Within HSE06 (relaxed in HSE06), O vacancy in amorphous Ga–Zn–O with a cation ratio Ga:Zn of 5:1 (32 electron-trapping sites sampled, Fermi level at the CBM) (remark: a learned potential made the glass; not checked against measurements) is found to have a fraction of sites where charge state 0 has the lowest formation energy of 97 % and a fraction of sites where charge state +2 has the lowest formation energy of 3 %. Within r²SCAN+rVV10, an S vacancy near the interface of amorphous SiO₂ on monolayer MoS₂ (in monolayer MoS₂, 1.5 Å from interface 2, coordinated by 3 Mo) (remark: one site in one model; a nearby site is lower; the defect moves or rebonds away from this site; not converged with the cell's size; a broken-symmetry spin state; the same calculation in HSE06 missed its lab check) is found to have an effective correlation energy U (negative for negative-U behavior), charge state 0 of 1.50 eV and an effective correlation energy U (negative for negative-U behavior), charge state -1 of 0.34 eV. a Si dangling bond (backed by three O) near the interface of SiO2 on Si(110) (model 2) (3.5 Å into the amorphous SiO2 from interface 1, Fermi level at the VBM of Si, against H2 molecules) was studied in r2SCAN (remark: one site in one model; not converged with the cell's size; not checked against measurements), where its formation energy relative to the H-passivated site (q = +1) equals 1.39 eV. atomic H adsorbed on Si-terminated C54-TiSi2(111) precovered with 18.4 Si per nm² (1.36 nm² cell) was studied in RPBE//rev-vdW-DF2 (remark: the same calculation in rev-vdW-DF2 missed its lab check on clean surfaces; the surface itself rearranges; the layer rearranges into a lower form than its reference; an adsorbed state may be short-lived; the layer is metastable), where its formation energy with H₂(g) as the reference state equals -0.74 eV and its shift in adsorption energy vs. the clean surface (positive if weaker) equals -0.61 eV. a pair of neutral Al and La atoms in vacuum (lowest-energy state found, zero impact parameter, as a function of c.m. collision energy) was studied in scalar-relativistic LDA (remark: not checked against measurements), where its r_min at 1000 eV equals 0.549 Å and its r_min at 3000 eV equals 0.3708 Å. hexagonal Zn₂Sc (P6₃/mmc) (structure optimized with r2SCAN) was studied in HSE06 + Boltzmann transport with a constant relaxation time (remark: the same calculation in r2SCAN missed its lab check on Hall coefficients for a constant mean free path), where its ordinary low-field Hall coefficient RH for B ∥ a at 295 K (negative for electrons) equals -0.444 ×10⁻¹⁰ m³/C, its low-field ordinary RH (295 K, H ∥ c) equals -1.91 ×10⁻¹⁰ m³/C and its directional mean of the ordinary Hall coefficient for ωcτ ≪ 1 at 295 K (RH < 0 for electrons) equals -0.932 ×10⁻¹⁰ m³/C. Within r²SCAN + T-matrix and Boltzmann transport, aluminum at an interstitial site (Alᵢ) in beta-Si₃N₄ (+3 charge state, 1 × 10²⁰ defects per cm³, at 300 K within the relaxation time approximation, excluding scattering by free carriers) (remark: this method missed its lab check on dopants that give free carriers; the defect's scattering is probably a little low; this method makes the pure crystal's conductivity far too high) is found to have a phonon frequency at 50% thermal conductivity accumulation of 3.6 THz and a phonon mean free path ℓ at which the normalised accumulated κ is 50% of 260 nm. the reaction Mo((CH3)3CNH)((CH3)3CN)(NH2)* → Mo((CH3)3CNH2)((CH3)3CN)(NH)* on Mo/N-terminated β-Mo2N(001) was studied in harmonic transition-state theory on r²SCAN+rVV10//rev-vdW-DF2 (remark: the same calculation in rev-vdW-DF2 missed its lab check on barriers; the program warned about an electronic state), where its log10 k_fwd (s⁻¹) at 200 °C equals -1.1, its log10 k_fwd (s⁻¹) at 300 °C equals 1.6 and its log10 k_fwd (s⁻¹) at 400 °C equals 3.5.